Simulation summary

Within r²SCAN shifted to the HSE06 gap, tetragonal potassium calcium hydride (K3Ca2H7) in I4/mmm, #139 is found to have a direct absorption edge (α = 1 μm⁻¹) of 4.48 eV, a computed absorption onset relative to the band gap of 0.10 eV, a direct absorption edge (α = 10 μm⁻¹) of 4.74 eV, a direct contribution to the absorption coefficient at 589 nm of 0.00 per μm and an ideal solar cell efficiency for a 0.5 μm thick absorber with direct absorption only of 0.0 %.
Within r²SCAN+rVV10, monoclinic indium aluminum telluride (InAlTe3) in P21/c, #14 is found to have a number of electrons in occupied 5s states per In atom of 1.1, a centre of gravity of the occupied In 5s states with respect to the top of the valence band of -5.65 eV, a number of electrons in occupied 5p states per In atom of 1.7, a number of electrons in occupied 3p states per Al atom of 1.8, a number of electrons in occupied 5s states per Te atom of 1.7 and a centre of gravity of the occupied Te 5s states with respect to the top of the valence band of -10.67 eV.
monoclinic Y-Ru-Ga compound YRuGa2 in P21/m, #11 was studied in DFT-r2SCAN, where its intensity reflection coefficient at 450 nm equals 47 %, its intensity reflection coefficient at 550 nm equals 51 %, its intensity reflection coefficient at 633 nm equals 53 % and its intensity reflection coefficient at 650 nm equals 53 %.
Within DFT-r2SCAN, hexagonal ZnV4AsN2 in P-6m2, #187 is found to have a density of states at the Fermi energy of 0.55 per eV per atom.
orthorhombic Sc3SeS2 in Immm, #71 was studied in DFT-r2SCAN, where its Sc 3d partial density of states at the Fermi level per eV per Sc atom equals 0.91, its Se 4p partial density of states at the Fermi level per eV per Se atom equals 0.070 and its S 3p partial density of states at the Fermi level per eV per S atom equals 0.059.
ScSn3 in Cmcm was studied in DFT-r2SCAN, where its G-modulus equals 36.6 GPa, its Young's modulus (Y) equals 92.4 GPa, its ν equals 0.26, its D_calc equals 6.74 g/cm^3, its modulus of hydrostatic compression equals 64.9 GPa and its universal anisotropy equals 0.30.
hexagonal Y-Sc-Zn-Sn compound YScZn2Sn2 in P63/mmc, #194 was studied in DFT-r2SCAN, where its V_zz at the Zn nucleus equals 1.74 ×10²¹ V/m², its EFG asymmetry (Zn) equals 0.00, its Zn quadrupolar coupling constant C_Q (absolute value) equals 5.14 MHz, its Zn NQR frequency ν_NQR (highest line) equals 1.54 MHz, its V_zz at the Sn nucleus equals -1.70 ×10²¹ V/m² and its EFG asymmetry (Sn) equals 0.00.
Within GW (G₀W₀@r²SCAN), Ba3Ti2O7 in Fmm2 is found to have a computed E_gap of 4.18 eV.